{"compound": "Au2ZnGeTe4", "space_group": "I-4", "method": "DFT-r2SCAN", "density [g/cm³]": 7.234, "mean distance to the nearest neighbour [Å]": 2.670, "lattice constant a [Å]": 6.247, "lattice constant c [Å]": 12.26, "mean distance from the Au site to its 4 nearest neighbours [Å]": 2.727}
{"compound": "InGeAlTe₃", "space_group": "P3m1", "method": "DFT-r2SCAN", "density [g/cm³]": 5.868, "mean distance to the nearest neighbour [Å]": 2.920, "lattice constant a [Å]": 4.176, "lattice constant c [Å]": 11.19, "mean distance from the Al site to its 6 nearest neighbours [Å]": 2.860}
{"compound": "NbTa₃Si₂", "space_group": "Fmm2", "method": "DFT-r2SCAN", "density [g/cm³]": 11.91, "mean distance to the nearest neighbour [Å]": 2.599, "lattice constant a [Å]": 5.056, "lattice constant b [Å]": 8.739, "lattice constant c [Å]": 8.735, "mean distance from the Nb site to its 15 nearest neighbours [Å]": 3.020}
{"compound": "SrMgAg₂", "space_group": "R3̄m", "method": "DFT-r2SCAN", "density [g/cm³]": 5.185, "mean distance to the nearest neighbour [Å]": 2.903, "lattice constant a [Å]": 4.757, "lattice constant c [Å]": 16.07, "mean distance from the Ag site to its 7 nearest neighbours [Å]": 2.924}
{"compound": "LiVS₃", "space_group": "P1", "method": "DFT-HSE06", "density [g/cm³]": 2.227, "mean distance to the nearest neighbour [Å]": 2.167, "mean distance from S to its nearest neighbour [Å]": 2.122}
{"compound": "spinel MgV₂O₄", "space_group": "Fd3̄m", "system": "(001) in-plane biaxial strain of +1%", "method": "DFT-r2SCAN", "remark": "not the ground state", "density [g/cm³]": 4.280, "mean distance to the nearest neighbour [Å]": 1.973, "shortest distance from Mg to its first shell of neighbours [Å]": 1.958, "longest distance from Mg to its first shell of neighbours [Å]": 1.958, "strain normal to the (001) plane [%]": -2.061, "lab value": "unstrained MgV2O4 (magnesiocoulsonite, spinel, Fd-3m): density = 4.31 g/cm³ (natural mineral)"}
{"compound": "InSbO2", "space_group": "P63/mmc", "method": "DFT-r2SCAN", "density [g/cm³]": 6.966, "mean distance to the nearest neighbour [Å]": 2.221, "lattice constant a [Å]": 3.313, "lattice constant c [Å]": 13.47, "mean distance from the Sb site to its 2 nearest neighbours [Å]": 2.276}
{"compound": "CsRbV2N4", "space_group": "F-43m", "system": "+2% uniaxial strain along [110]", "method": "DFT-HSE06", "density [g/cm³]": 4.440, "mean distance to the nearest neighbour [Å]": 2.183, "shortest distance from Cs to its first shell of neighbours [Å]": 3.389, "longest distance from Cs to its first shell of neighbours [Å]": 3.605, "mean transverse strain [%]": -0.617}